Compound & Symmetry & Method & Reflectance (λ = 450 nm) [%] & Reflectance (λ = 550 nm) [%] & Reflectance (λ = 633 nm) [%] & Reflectance (λ = 650 nm) [%] \\
\hline
Zr3Rh4Zn & R-3m & r2SCAN & 46 & 40 & 41 & 42 \\